First-principles data

crystal	symmetry	system	functional	remark	result
MgScCrS4	Imma	neutral Cr-on-Mg antisite, 28-atom cell, from the pure elements	PBEsol	-	ΔE_f 2.45 eV
Nb4WSi3	I4/mcm	(100) surface, 9.9 Å film	PBEsol	-	average DOS within approximately ±0.2 eV of the Fermi level 0.742 states/eV per atom
Rh₂MoMg	P4/mmm	Ca_Mg, substituted fraction x = 1/8	HSE06	-	energy of substitution 1.50 eV
ZnCd₂MgS₄	I4̄	neutral Zn_Cd (site 2 of 2), 32-atom cell, chemical potentials of the pure elements	LDA	doubtful: it includes the strain energy of another functional's geometry	ΔE_f 0.02 eV
Sc2MnRh3	Cmmm	-	MACE-MPA-0 (machine-learned potential)	-	frequency of the lowest Γ-point optical mode (negative values denote imaginary frequencies) 111.7 cm⁻¹
AlInPd₂Ba	P4/nmm	-	PBEsol	-	frequency of the lowest Γ-point optical mode (negative values denote imaginary frequencies) 42.91 cm⁻¹
K2PdF3Cl	Amm2	neutral Cl-on-Pd antisite, 28-atom cell	vdW-DF	-	net magnetic moment of the simulation cell (spin only) 1 μ_B; maximum site-projected spin moment 0.182 μ_B
TaMn4Al3	P4/mmm	(110) surface, 6.3 Å film	r²SCAN+rVV10	-	vacuum work function 4.60 eV
AgGdSi	P6̄2m	-	r2SCAN	-	average DOS within approximately ±0.2 eV of the Fermi level 0.147 states/eV per atom; spin polarization around the Fermi energy -1.62 %; G_H 54.71 GPa; VRH-averaged elastic modulus E 136.7 GPa; C11 148.5 GPa; C12 51.17 GPa
Sc₂MgCSb	P4/mmm	neutral Cᵢ, 30-atom cell, chemical potentials of the pure elements	MS-PBEl	doubtful: it includes the strain energy of another functional's geometry	ΔE_f 1.01 eV
CoFeLi₂O₄	Imm2	-	N12	doubtful: it includes the strain energy of another functional's geometry	formation energy per atom -1.48 eV atom⁻¹
WTi₃ (001) surface	Cmcm	8.8-Å-thick slab	HSE06	-	average DOS within approximately ±0.2 eV of the Fermi level 0.686 states/eV per atom
Al₄Zn₃La₂Mg	P4̄m2	neutral Mg_La, 30-atom simulation cell	optPBE-vdW	-	average DOS within approximately ±0.4 eV of the Fermi level 0.378 states/eV per atom
Sn₇Ti₁₀ (101̄1) surface	P3̄1m	8.7-Å-thick slab	HISS	-	vacuum work function 3.81 eV
Y2Pd3ZnSi4	P-4m2	Au substituting for Pd (4-fold site), 1 in 12	HSE06	-	average DOS within approximately ±0.4 eV of the Fermi level 0.265 states/eV per atom
ThBrCl	P21/m	Se substituting for Br, 1 in 8	rMS-RPBEl	doubtful: it includes the strain energy of another functional's geometry	energy of substitution 0.30 eV